| Compound | Symmetry | Case | Functional | Remark | Result | experiment |
|---|---|---|---|---|---|---|
| Sn5C4Ge | P3m1 | - | RPBE | doubtful: it includes the strain energy of another functional's geometry | formation energy 0.8 eV per atom | - |
| Ag$_{2}$O | No. 225 | cell parameters taken from Na$_{2}$O | PET-OMAD-S (machine-learned potential) | - | elastic constant C11 179.9 GPa; elastic constant C12 116.3 GPa; elastic constant C44 -1.86 GPa | - |
| zinc-blende CdSe | F-43m | - | r2SCAN | - | Poisson's ratio (Hill average) 0.366; longitudinal speed of sound in a polycrystal 3.628 km/s; transverse speed of sound in a polycrystal 1.666 km/s; elastic Debye temperature 182.5 K | CdSe (P63mc): Poisson's ratio = 0.37, longitudinal speed of sound = 3.86 km/s (300 K), Debye temperature = 180 K; CdSe (hexagonal, class 6mm, P63mc): transverse speed of sound = 1540 m/s (piezoelectrically stiffened shear mode v4D) |
| GeZn$_{2}$O$_{3}$ | No. 156 | - | optB86b-vdW | - | electron effective mass 0.82 electron masses | - |